DFT results

| Formula | Functional | Remark | ΔE$_{seg}$ (reference: same defect in bulk RuAl, negative = segregation favored) [eV] |
|---|---|---|---|
| diffusion of the pair of substitutional Cu and a vacancy on Ru sites along the Σ5 (310)[001] symmetric tilt grain boundary in CsCl-type RuAl | RPBE | not checked against measurements; may depend on the cell's width | -0.84 |